First-principles data

Calculations on Y₄CS₃ [Cmmm] with DFT-r2SCAN yield an Y 4d PDOS at EF (states/eV/Y atom) of 0.44, a C 2p PDOS at EF (states/eV/C atom) of 0.076 and a S 3p PDOS at EF (states/eV/S atom) of 0.058.

Calculations on Ca₂Pd₃Sn₂ [C2/m] with DFT-r2SCAN yield a Ca 3d PDOS at EF (states/eV/Ca atom) of 0.26, a Pd 4d PDOS at EF (states/eV/Pd atom) of 0.19, a Sn 5s PDOS at EF (states/eV/Sn atom) of 0.044 and a Sn 5p PDOS at EF (states/eV/Sn atom) of 0.49.